First-principles data

Q: What does harmonic transition-state theory on r²SCAN+rVV10//rev-vdW-DF2 give for CH2CH(a) → CH2(a) + CH(a), RhAl(110), Al/Rh termination (remark: the same calculation in rev-vdW-DF2 missed its lab check on barriers; the saddle has no imaginary mode on a rigid slab)?
A: The lg(k_fwd/s⁻¹) at 200 °C is -4.0, the lg(k_fwd/s⁻¹) at 300 °C is -1.0, the lg(k_fwd/s⁻¹) at 400 °C is 1.1 and the log10 of the backward rate constant in site⁻¹ s⁻¹ at 300 °C and unit coverages is 6.9.

Task: estimate the harmonic transition-state theory on optB88-vdW//rev-vdW-DF2 result for the dissociation of adsorbed Al(N(CH3)2)2Cl into adsorbed Al(N(CH3)2)2 and Cl on Al-terminated Al3Ta(110) (remark: the same calculation in rev-vdW-DF2 missed its lab check on barriers).
Answer: lg(k_fwd/s⁻¹) at 200 °C 6.7, lg(k_fwd/s⁻¹) at 300 °C 7.8, lg(k_fwd/s⁻¹) at 400 °C 8.6, log10 of the backward rate constant in site⁻¹ s⁻¹ at 300 °C and unit coverages 12.6 and log10 of the reactive sticking coefficient at 300 °C 0.0